B3LYP-D4/C-PCM run on aqueous cleavage of the Ge-Si bond of Ge(OH)2-Si on an edge of a ten-atom cage cut from silicon and capped with H, as on a (100) face, with Si elsewhere (a cluster model of SiGe) by HF, 3 extra explicit H2O, [etchant] = 1 M, associative pathway (remark: this method missed its lab check; ωB97M-V's barriers for Ge and SiGe are far above those from measured etch rates) finished: Gibbs energy rise at 25 °C (between the two points that set ωB97M-V's barrier) = 129.9 kJ/mol
rev-vdW-DF2 run on solid B3N9Cl6 (SMILES N#[N+]N1[B-](Cl)(Cl)N([N+]#N)[B-](Cl)(Cl)N([N+]#N)[B-]1(Cl)Cl), molecular crystal, space group P21/c, Z = 4 in the primitive cell (remark: this method missed its lab check on differences between like compounds) finished: change in zero-point energy on sublimation = -3.1 kJ/mol
r²SCAN run on C occupying one Si site near the interface between (11-20)-oriented 4H-SiC and its SiO2 overlayer, at a depth of 2.0 Å in amorphous SiO2 from interface 2, with 1 C and 3 O nearest neighbors (remark: one site in one model; one charge is only metastable; includes a wider rearrangement of the stack; its depth differs with its charge; the same calculation in HSE06 missed its lab check) finished: transition level above valence band of 4H-SiC (+2/+1) = -0.82 eV
PBEsol on HSE06 geometries run on anatase (titania), defect pair of a N atom occupying an O lattice site and an Al atom occupying a Ti lattice site, charge +1, spin 1/2, about Cs symmetry, nucleus: Al with 4 O at 1.77 to 1.89 Å and 1 N at 1.88 Å, part of the defect, 1.88 Å from the atom with the most spin (remark: the isotropic part lacks core polarization) finished: isotropic ²⁷Al hyperfine coupling a = -19.6 MHz, axial ²⁷Al hyperfine coupling b (A∥ = a + 2b) = 0.77 MHz
HSE run on β-Si3N4 [P63/m], P on Si's site next to P on Si's site, net spin 1 μB at charge +1 and 0 μB at charge 0, in a metastable form at charge +1 (remark: it has rearranged away from the named sites; one charge is never the lowest (negative U); such values missed their lab check) finished: relaxation energy (charge +1, from the geometry of charge 0) = 1.24 eV, Huang Rhys factor (charge +1, from the geometry of charge 0) = 26, effective phonon energy (charge +1, along the +1/0 configuration coordinate) = 42 meV, relaxation energy (charge 0, from the geometry of charge +1) = 1.54 eV, Huang Rhys factor (charge 0, from the geometry of charge +1) = 28, effective phonon energy (charge 0, along the +1/0 configuration coordinate) = 50 meV
r²SCAN run on purple gold [Fm-3m, No. 225], unsupported (110) film with a thickness of 0.42 nm, made, at 300 K, for charge transport in the [001] direction in a slab of 2 atomic planes (remark: not checked against measurements) finished: ballistic conductance per width = 3.63 G₀/nm, ballistic conductance per cross-sectional area = 0.662 ×10¹⁵ S/m², ratio to the bulk's ballistic conductance per area = 0.903, ratio to the bulk's conductivity (at the same constant relaxation time) = 0.774
ωB97X-D3(BJ) run on reactant complex of the gas-phase protolysis Ni(EtCp)2 + HCOOH → Ni(EtCp)(HCOO) + EtCpH, triplet; EtCpH: 1-ethylcyclopentadiene finished: Ni-C distance (bond that the reaction breaks) = 2.19 Å, Ni-C Mayer bond order (bond that the reaction breaks) = 1.77, H-O distance (bond that the reaction breaks) = 0.98 Å, H-O Mayer bond order (bond that the reaction breaks) = 0.92, Ni-O distance (bond that the reaction forms) = 4.99 Å, Ni-O Mayer bond order (bond that the reaction forms) = 0.00
r²SCAN run on Sc in place of Cu at a Σ5 symmetric tilt grain boundary in FCC Cu (boundary plane (310), tilt axis [001]), GB coverage of one Sc atom per 0.20 nm², uniaxial strain along the GB normal at 0 K with no lateral strain, 40-site bicrystal supercell, shortest dimension 3.6 Å, 12 Å between GBs, zero strain at the solute-free bicrystal length, positive in tension finished: normal stress (at 18% strain) = 17.6 GPa, normal stress (at 21% strain) = 18.5 GPa, normal stress (at 22.5% strain) = 18.7 GPa
binary-encounter-Bethe (BEB) theory on G0W0 levels//ωB97X-D3(BJ) run on gaseous GaH(NH2), name: amidohydridogallium (remark: not checked against measurements) finished: electron energy at the peak of the ionization cross section = 72 eV
HSE06 + transition-state theory with a kT/h prefactor run on threefold-coordinated Ga atom with one dangling bond and three N neighbours, near the interface between SiO2 and the polar faces of Al0.25Ga0.75N, 0.6 Å into the Al0.25Ga0.75N from interface 1, the metal face, (0001), of Al0.25Ga0.75N against SiO2, total charge 0, reaction: among the atoms of Ga-H + H′2, a step that breaks Ga-H and H-H and forms Ga-O and H-H (remark: one path at one site in one model; a more direct path may be much lower; the H2 is bound to the site; not checked against measurements) finished: log10 of the zero-point-corrected forward rate per second (at 125 °C) = 5.6, log10 of the zero-point-corrected forward rate per second (at 400 °C) = 8.8
DD-PBE0 on HSE06 geometries run on gallium(III) phosphide, defect pair of a Si atom occupying a Ga lattice site and an O atom occupying a P lattice site, charge +1, spin 1/2, about Cs symmetry, nucleus: Si with 1 O at 1.64 Å and 3 P at 2.27 to 2.34 Å, part of the defect, 3.9 Å from the atom with the most spin (remark: this charge is never the stable one) finished: net spin on the atom (in its Voronoi cell) = 0.022 electrons
RPBE on r2SCAN+rVV10 geometries run on a shorted capacitor of tetragonal (P4mm) BaTiO3 (001) between Cr(001) electrodes, 16 cation planes thick, ending in TiO2 below and BaO above, bcc Cr strained to fit the film, abrupt single-domain model, polarized away from the top interface, reached by spontaneous reversal from the opposite polarity (remark: the same calculation in HSE06 missed its lab check; carriers spilled into the film in r2SCAN+rVV10, so barriers and fields reflect a pinned band edge, not the interface; electrons in the film probably pin an interface's barrier) finished: electron barrier (interface that the polarization points away from) = -0.50 eV, electron barrier (interface that the polarization points toward) = 0.02 eV, hole barrier (interface that the polarization points away from) = 2.41 eV, hole barrier (interface that the polarization points toward) = 1.90 eV
HISS run on hexagonal lanthanum(III) oxide [P-3m1, No. 164], C atom occupying a La lattice site, total magnetic moment 3 μB for q = +4 and 2 μB for q = +3, metastable configuration at q = +3 (remark: it has rearranged away from the named sites; the same atoms are lower as another defect; the spin is unsure) finished: mass-weighted displacement ΔQ between the charge states (+4/+3) = 3.78 amu^½ Å, largest displacement of an atom between the charge states (+4/+3) = 0.21 Å
one-shot HSE06 on r2SCAN+rVV10 orbitals and geometries run on polar o-phase (Pca21) Hf0.5Zr0.5O2 (001) film with 6 layers of metal ions and vacuum on both sides, polarization parallel to c, Hf and Zr on alternate planes, 1×2 cell, 2 × (OH⁻ added at the polarization's positive face, H⁺ added at its negative face), 1 Ca substituting Hf and 1 O vacancy per 53 Å² cell, dopants in the middle layers of the film (remark: not checked against measurements; includes a rearrangement of a face) finished: solution energy (taking up rock-salt CaO and giving off monoclinic HfO2) = -0.197 eV per Ca
rev-vdW-DF2 run on α-cristobalite SiO2(101) with 4.9 single silanols per nm², band of the O-H stretch of OH bonded to Si (one mode per cell) at the reacting site before the step O-SiMe3* + GaMe3 → O-GaMe2* + SiMe4 (earlier: SiMe3(NMe2) binds at O-H and loses NMe2 as HNMe2), 1.6 nm² cell (remark: such values missed their lab check in r2SCAN+rVV10) finished: harmonic wavenumber = 3653 cm-1
binary-encounter-Bethe (BEB) theory on G0W0 levels//ωB97X-D3(BJ) run on gaseous MoO2(OEt), name: ethoxodioxomolybdenum (remark: not checked against measurements) finished: peak total electron-impact ionization cross section = 15.1 Å², electron energy at the peak of the ionization cross section = 86 eV
GGA-PBEsol run on SH/H-terminated Ge(100)-(2×1) (one of each per dimer, all SH on the same side of the dimer row), band of the bend of GeH bonded to three Ge (8 modes per cell) at the reacting site after the step S-H* + HfCl4 → S-HfCl3* + HCl, simulation cell of 1.3 nm² (remark: not checked against measurements; the product may have lower forms; rough, from few k-points) finished: infrared intensity (per cell, summed over both in-plane directions) = 4200 km/mol
HSE run on a Zn vacancy near the interface of amorphous HfO2 on amorphous InGaZn4O7, 2.2 Å into the amorphous InGaZn4O7 from interface 1 (remark: one site in one model; a metastable level; the glass itself may hold the carrier; the defect moves or rebonds away from this site; includes a wider rearrangement of the stack; this method missed its lab check) finished: transition level above valence band of amorphous InGaZn4O7 (+1/0) = 1.86 eV
r2SCAN+rVV10 run on tetragonal (P42/nmc) ZrO2 with S on 1.56% of the anion sites, stress-free, Zr32O63S cell (remark: the tetragonal cell is distorted, and is tetragonal only on average) finished: mean Born effective charge of Zr = 5.42 e, mean Born effective charge of O = -2.72 e, mean Born effective charge of S = -2.00 e
r2SCAN molecular dynamics run on pristine Pt(111), recoil ejection of Pt from the surface, Pt recoil of 10.52 eV, one trajectory, polar 25° from the outward normal, azimuth random among open directions, the Pt being the highest atom with 9 bonds to surface Pt atoms, 0.80 nm² cell, 0 K finished: rise of the Pt (at 19.34 fs) = 0.56 Å, rise of the Pt (at 37.03 fs) = 1.05 Å, rise of the Pt (at 55.63 fs) = 1.54 Å, rise of the Pt (at 75.39 fs) = 2.02 Å, rise of the Pt (at 100.47 fs) = 2.56 Å, rise of the Pt (at 128.18 fs) = 3.04 Å
r²SCAN run on Ag at the Σ3 (110) twist grain boundary in bcc Mo, substituting for Mo, 4.75 solute atoms per nm² finished: shortest Ag-Mo distance = 2.72 Å, shortest Ag-Ag distance = 2.73 Å, Bader charge of the Ag solute = -0.49 e, expansion normal to the boundary, relative to the clean one = 0.04 Å
HSE06 on r2SCAN geometries run on amorphous 10:1:1 indium-gallium-zinc oxide, In atom (bonded to 5 O at 2.05 to 2.26 Å), pristine structure from quench run 7 (remark: such values missed their lab check, which had only other elements; a learned potential made the glass) finished: quadrupole coupling C_Q of ¹¹⁵In = 304 MHz
r²SCAN run on m-hafnium dioxide, defect pair of a S atom occupying an O lattice site and a Ca atom occupying a Hf lattice site, charge +4, at a 3-fold site of O, C1 symmetry, local vibrational mode: the 3rd highest of 3 (remark: its lab check passed, but had no case like this; the structure may be metastable in r2SCAN; may lie within the host's longitudinal optical band) finished: harmonic wavenumber = 850 cm-1, harmonic wavenumber (³⁴S in place of ³²S at the defect's S) = 842 cm-1
RPBE on r2SCAN geometries run on Ta substituting for Ni in amorphous Ni55W45, sample mean, one value per site (remark: not checked against measurements; a learned potential made the glass; only 1 site gave a value; sites were chosen for an easy hop of the host's atom) finished: barrier to hop into a neighbouring Ni vacancy = 0.11 eV